Simulation summary

crystal & space group & theory & remark & stiffness matrix element C13 [GPa] & stiffness matrix element C33 [GPa] & stiffness matrix element C44 [GPa] & largest on-site spin moment [μ_B] & Poisson's ratio νH in the Hill approximation & longitudinal sound velocity vl (polycrystalline) [km/s] \\
\hline
trigonal MnBi2O6 & P-31m & PBEsol & not the ground state & 120.2 & 180.3 & 93.53 & 2.523 & 0.338 & 5.296 \\